Simulation summary

crystal	case	functional	remark	adsorption energy before reaction (negative if bound) [eV]	reaction energy (from the separated reactants to the product) [eV]
clean InN(000-1)-2×2 with In adatoms	reaction Al(CH3)3(g) → Al(CH3)2* + CH3* (dissociative adsorption; Al(CH3)2 goes to the N rest atom and CH3 to the In adatom) at an adatom and the nearest rest atom (bare In and bare N), 1.30 nm² cell	rev-vdW-DF2//r²SCAN+rVV10	not checked against measurements	-2.44	-3.22